{"formula": "underdense amorphous InGaZnO4 of density 4.75 g/cm³", "case": "In atom (neighbours O at 2.05, 2.11, 2.12, 2.16 and 2.23 Å; nearest metal In at 3.28 Å; 4.94 Å from the defect) at an O vacancy (charge +1; the missing O was bonded to 1 In and 2 Zn; nearest metals In at 1.9 Å, Zn at 2.4 Å, Zn at 2.7 Å, Ga at 3.2 Å and Ga at 3.4 Å)", "xc": "DFT (r2SCAN)", "remark": "not checked against measurements; a learned potential made the glass; this method's Ga and In couplings were 30 to 70% too small in two measured radicals; the isotropic part lacks core polarization; this form is never the stable one in HSE06", "isotropic part of the ¹¹⁵In hyperfine tensor [MHz]": 185, "smallest-magnitude eigenvalue of the In-115 hyperfine matrix [MHz]": 184, "second-strongest principal hyperfine coupling to the indium-115 nucleus [MHz]": 184, "principal ¹¹⁵In hyperfine coupling constant of greatest magnitude [MHz]": 186}